Simulation summary

Formula	Case	Theory	Remark	Switching barrier [meV per 10-atom cell]
a CuInP2S6-type monolayer of CuInP2Se6	uniform polarization reversal at fixed lattice	DFT-LDA	not checked against measurements	55.05
CuInP2S6 monolayer (CuInP2S6-type)	at +1% biaxial strain, uniform polarization reversal at fixed lattice	DFT (r2SCAN)	not checked against measurements	301.41